Relaxed structures from a DFT study of Mg on B's site in BN (F-43m)

They can include metastable forms and reference structures, such as a clean host or a free molecule. Learned potentials proposed many of the starting structures, and made any amorphous part.

A periodic cell (B127MgN128, charge -1), relaxed in HSEsol:
256
Lattice="-7.1687 7.1687 7.1687 7.1687 -7.1687 7.1687 7.1687 7.1687 -7.1687" pbc="T T T"
B 7.203 5.349 -5.349
B 5.348 7.204 -5.349
N 4.484 4.485 -4.485
N 6.275 6.276 -4.476
N 8.072 4.442 -4.441
N 4.441 8.073 -4.441
B 3.591 3.592 -3.591
B 7.174 3.57 -3.57
B 5.381 5.382 -3.588
B 3.569 7.175 -3.57
N 4.491 2.696 -2.696
N 8.065 2.677 -2.676
N 2.695 4.492 -2.696
N 6.275 4.481 -2.686
N 4.479 6.276 -2.686
N 2.676 8.066 -2.676
B 3.596 1.803 -1.803
B 7.169 1.788 -1.787
B 10.756 1.787 -1.786
B 1.802 3.598 -1.803
B 5.381 3.59 -1.794
B 8.962 3.579 -1.786
B 3.589 5.382 -1.794
B 7.17 5.377 -1.792
B 1.787 7.17 -1.787
B 5.376 7.171 -1.792
B 3.578 8.963 -1.786
B 1.785 10.757 -1.786
N 1.044 1.046 -1.045
N 4.483 0.899 -0.899
N 8.063 0.894 -0.893
N 11.644 0.893 -0.892
N 2.726 2.727 -0.904
N 6.273 2.688 -0.895
N 9.854 2.688 -0.892
N 0.898 4.484 -0.899
N 4.491 4.492 -0.897
N 8.063 4.48 -0.894
N 2.687 6.274 -0.895
N 6.274 6.275 -0.895
N 0.892 8.065 -0.893
N 4.479 8.065 -0.894
N 2.687 9.855 -0.892
N 0.892 11.645 -0.892
Mg -0.001 0 0.001
B 3.581 0 0.001
B 7.167 0 0.001
B 10.754 0 0
B 1.818 1.819 -0.035
B 5.375 1.792 -0.002
B 8.96 1.792 0.003
B -0.001 3.582 0.001
B 3.597 3.598 -0.006
B 7.168 3.584 0
B 1.791 5.376 -0.002
B 5.38 5.381 -0.001
B -0.001 7.169 0.001
B 3.583 7.169 0
B 1.791 8.962 0.003
B -0.001 10.756 0
N 4.482 -0.899 0.9
N 8.063 -0.893 0.894
N 11.644 -0.893 0.893
N 2.691 0.893 0.893
N 6.271 0.894 0.894
N 9.852 0.899 0.9
N 0.892 2.692 0.893
N 4.481 2.688 0.893
N 8.062 2.688 0.896
N -0.9 4.484 0.9
N 2.687 4.482 0.893
N 6.272 4.48 0.895
N 0.892 6.273 0.894
N 4.479 6.273 0.895
N -0.895 8.065 0.894
N 2.687 8.063 0.896
N 0.898 9.854 0.9
N -0.894 11.645 0.893
N 1.044 -1.046 1.046
N -1.047 1.046 1.046
B 3.596 -1.803 1.804
B 7.169 -1.788 1.788
B 10.756 -1.786 1.787
B 1.818 -0.036 1.82
B 5.375 -0.002 1.792
B 8.96 0.002 1.792
B -0.037 1.819 1.82
B 3.579 1.786 1.787
B 7.166 1.788 1.788
B 10.738 1.803 1.804
B -1.804 3.598 1.804
B 1.785 3.58 1.787
B 5.373 3.579 1.787
B 8.954 3.59 1.795
B -0.003 5.376 1.792
B 3.578 5.374 1.787
B 7.165 5.377 1.793
B -1.789 7.17 1.788
B 1.787 7.167 1.788
B 5.376 7.166 1.793
B 0.001 8.961 1.792
B 3.589 8.955 1.795
B 1.802 10.74 1.804
B -1.788 10.757 1.787
N 4.491 -2.696 2.697
N 8.065 -2.677 2.677
N 2.726 -0.904 2.727
N 6.273 -0.896 2.689
N 9.854 -0.892 2.689
N 0.892 0.893 2.692
N 4.481 0.892 2.689
N 8.062 0.896 2.689
N -0.905 2.727 2.727
N 2.682 2.683 2.684
N 6.27 2.677 2.677
N 9.844 2.696 2.697
N -2.697 4.492 2.697
N 0.891 4.482 2.689
N 4.471 4.473 2.677
N 8.06 4.481 2.687
N -0.897 6.274 2.689
N 2.676 6.271 2.677
N 6.269 6.27 2.685
N -2.678 8.066 2.677
N 0.895 8.063 2.689
N 4.479 8.061 2.687
N 2.695 9.846 2.697
N -0.894 9.855 2.689
B 3.591 -3.592 3.592
B 7.174 -3.57 3.571
B 1.802 -1.803 3.598
B 5.381 -1.794 3.59
B 8.962 -1.786 3.579
B -0.001 0 3.582
B 3.597 -0.007 3.599
B 7.167 0 3.585
B -1.804 1.803 3.598
B 1.785 1.786 3.581
B 5.373 1.786 3.579
B 8.954 1.795 3.59
B -3.593 3.592 3.592
B -0.008 3.598 3.599
B 3.576 3.577 3.577
B 7.161 3.57 3.571
B -1.796 5.382 3.59
B 1.785 5.374 3.579
B 5.364 5.365 3.571
B -3.571 7.175 3.571
B -0.001 7.169 3.585
B 3.569 7.162 3.571
B -1.787 8.963 3.58
B 1.793 8.955 3.59
N 8.072 -4.442 4.442
N 6.264 4.442 4.442
N 4.441 6.265 4.442
N -4.443 8.073 4.442
N 4.484 -4.485 4.486
N 2.695 -2.696 4.492
N 6.275 -2.686 4.481
N 0.898 -0.899 4.484
N 4.491 -0.898 4.492
N 8.063 -0.895 4.481
N -0.9 0.899 4.484
N 2.687 0.892 4.483
N 6.272 0.895 4.481
N -2.697 2.696 4.492
N 0.891 2.688 4.483
N 4.471 2.677 4.473
N 8.06 2.686 4.481
N -4.486 4.485 4.486
N -0.899 4.492 4.492
N 2.676 4.473 4.473
N -2.688 6.276 4.481
N 0.894 6.273 4.481
N -0.896 8.065 4.481
N 2.685 8.061 4.481
B 7.203 -5.349 5.35
B 7.132 5.349 5.35
B 5.348 7.133 5.35
B -5.35 7.204 5.35
B 5.381 -3.588 5.383
B 3.589 -1.795 5.383
B 7.17 -1.793 5.377
B 1.791 -0.002 5.376
B 5.38 -0.002 5.381
B -0.003 1.792 5.376
B 3.578 1.786 5.375
B 7.165 1.793 5.377
B -1.796 3.59 5.383
B 1.785 3.579 5.375
B 5.364 3.571 5.366
B -3.59 5.382 5.383
B -0.003 5.381 5.381
B 3.57 5.365 5.366
B -1.794 7.171 5.377
B 1.792 7.167 5.377
N 6.122 6.123 6.124
N 6.275 -4.477 6.276
N 4.479 -2.686 6.277
N 2.687 -0.896 6.274
N 6.274 -0.896 6.276
N 0.892 0.893 6.273
N 4.479 0.895 6.273
N -0.897 2.688 6.274
N 2.676 2.677 6.272
N 6.268 2.685 6.27
N 4.441 4.442 6.265
N -2.688 4.481 6.277
N 0.893 4.48 6.273
N -4.478 6.276 6.276
N -0.897 6.275 6.276
N 2.684 6.27 6.27
B 5.348 5.349 7.133
B 5.348 -5.349 7.205
B 3.569 -3.57 7.176
B 1.787 -1.788 7.171
B 5.376 -1.793 7.171
B -0.001 0 7.169
B 3.583 0 7.169
B -1.789 1.788 7.171
B 1.787 1.788 7.167
B 5.376 1.793 7.167
B -3.571 3.57 7.176
B -0.001 3.584 7.169
B 3.569 3.57 7.163
B -5.35 5.349 7.205
B -1.794 5.377 7.171
B 1.792 5.377 7.167
N 4.441 -4.442 8.073
N 2.676 -2.677 8.067
N 0.892 -0.894 8.065
N 4.479 -0.895 8.065
N -0.895 0.894 8.065
N 2.687 0.896 8.064
N -2.678 2.677 8.067
N 0.895 2.688 8.064
N 4.479 2.686 8.062
N -4.443 4.442 8.073
N -0.896 4.48 8.065
N 2.685 4.481 8.062
B 3.578 -1.786 8.964
B 1.791 0.002 8.962
B 0.001 1.792 8.962
B 3.589 1.794 8.956
B -1.788 3.579 8.964
B 1.793 3.59 8.956
N 2.695 2.696 9.846
N 2.687 -0.892 9.855
N 0.898 0.899 9.854
N -0.894 2.688 9.855
B 1.802 1.803 10.74
B 1.785 -1.786 10.758
B -0.001 0 10.756
B -1.788 1.786 10.758
N 0.892 -0.893 11.646
N -0.894 0.893 11.646
